First-principles data

A-type La2O3 (absolute temperature 300 K) was studied in r²SCAN, where its median phonon MFP for thermal transport equals 9.7 nm, its v_median of heat-carrying phonons equals 2.9 km/s and its median relaxation time of heat-carrying phonons equals 3.6 ps.
Within r²SCAN, melilite-type Eu2MgSi2O7 (absolute temperature 300 K) is found to have a median phonon MFP for thermal transport of 26 nm, a v_median of heat-carrying phonons of 2.6 km/s and a median relaxation time of heat-carrying phonons of 9.8 ps.